Calculated properties

r2SCAN ΔSCF on r2SCAN+rVV10 geometries gives a surface O atom (bonded to 3 Al, and to Hf of the adsorbate; 1.7 Å below the adsorbate-free surface's top heavy atom) beside intact adsorbed HfI4 on amorphous Al2O3 bearing 7.2 OH groups per square nanometer (at a coverage of 0.90/nm²) (remark: its lab check passed, but had no case like this; one small patch, and a learned potential made the glass; the surface is metastable, as it has a lower form; a bond of the surface opens) an O 1s binding energy (referenced to the vacuum level of the adsorbate-free surface, calibrated to one measured line) of 535.90 eV, a binding energy offset of the oxygen 1s photoemission peak from the substrate's own peak of -0.13 eV, an initial-state term of ΔEB(O 1s) relative to the substrate line of 0.25 eV and a core-hole screening contribution to the O 1s BE shift relative to the substrate signal of -0.38 eV. LAK ΔSCF on r2SCAN geometries predicts that a Zn atom (neighbours O at 1.92, 1.95 and 1.97 Å; H at 1.71 Å; nearest metal In at 2.90 Å; 1.71 Å from the defect) at interstitial H (charge -1; as H on metal; nearest metals Zn at 1.7 Å, In at 1.9 Å, Ga at 2.9 Å, In at 3.1 Å and Ga at 3.5 Å) in amorphous InGaZnO4 (cooled at 270 K/ps) (remark: not checked against measurements; a learned potential made the glass; usually not the lowest form at this charge; includes a lasting rearrangement of the glass; without the cell's charged background, about 0.2 eV higher per unit of positive charge) has a XPS chemical shift ΔEb of the Zn 2p level relative to its mean in the defect-free film of -0.41 eV. r2SCAN predicts that V_O in TiN(001)/a-Al2O3/TiN(001) with 5.2×10¹⁴ cm⁻² extra O (2.1 angstrom from the electrode's outer atomic plane at interface no. 2, bonding partners 1 Al and 1 Ti, 8.6×10¹³ per square centimetre) (remark: one site in one model) has a number of electrons transferred from the defect to the electrode (Bader) of 0.78 and a closest Ti···Al contact across the vacant site of 4.19 Å. binary-encounter-Bethe (BEB) theory on Hartree-Fock orbitals with an ωB97M-V threshold predicts that gaseous SnMe3(NSi2H6) (name: (disilylamido)trimethyltin) (remark: not checked against measurements) has a total EI cross section (10 eV) of 0.190 Å², a total EI cross section (12 eV) of 0.741 Å², a total EI cross section (15 eV) of 2.87 Å², a total EI cross section (20 eV) of 8.34 Å², a total EI cross section (30 eV) of 15.9 Å² and a total EI cross section (50 eV) of 21.6 Å². RPBE on rescaled r2SCAN geometries gives a substrate-free layer, 4.04 nm thick, parallel to the (100) plane of Ir (Fm-3m, #225) (21-atomic-layer film with current flowing along [001] at 300 K) (remark: not checked against measurements; a lower magnetic state may have been missed) a width-normalized ballistic conductance at ΔEF = -0.2 eV of 87.7 G₀/nm, a width-normalized ballistic conductance at ΔEF = -0.1 eV of 88.2 G₀/nm, a width-normalized ballistic conductance at ΔEF = +0.1 eV of 93.1 G₀/nm and a width-normalized ballistic conductance at ΔEF = +0.2 eV of 94.5 G₀/nm. PBE0-D3(BJ)//ωB97X-D3(BJ) gives e + Ta(NH2)5 → NH2 + Ta(NH2)4+ + 2e (dissociative ionization, gas phase) (remark: not checked against measurements) a thermochemical onset at 0 K of 8.40 eV. rev-vdW-DF2 gives the surface reaction CH3C(C)CHC(C)CH3_ads → CH3C(C)CH_ads + CH3CC_ads on Ru(0001) with an O precoverage of 9.8 × 10¹⁴ atoms/cm² (A = 1.02 nm²) (remark: the barrier may be too high, as the path starts above the reactants' lowest state) a transition-state C–C bond length for the bond being broken of 2.04 Å, a modulus of the imaginary harmonic frequency of the transition structure on a rigid slab of 435 cm⁻¹, a transition-state net Bader charge of the adsorbate of -0.71 e and a ZPVE correction to the forward barrier height of -0.07 eV. LAK on r2SCAN geometries predicts that a Ga atom (neighbours O at 1.80, 1.83 and 1.87 Å; nearest metal Zn at 3.13 Å; 1.9 Å from the defect) with the most spin in its sphere at an O vacancy (charge +1; the missing O was bonded to 3 In and 1 Ga; nearest metals Ga at 1.9 Å, In at 2.3 Å, In at 2.5 Å, In at 2.8 Å and In at 3.5 Å) in amorphous oxide with a metal composition of In:Ga:Zn = 10:1:1 (remark: a learned potential made the glass; this form is never the stable one in HSE06) has a l = 0 component of the spin population in the atom's PAW augmentation sphere of 0.070 electrons, a p-electron spin moment of the atom within its PAW sphere of 0.090 electrons and a d contribution to the atomic spin moment inside the PAW sphere of 0.007 electrons.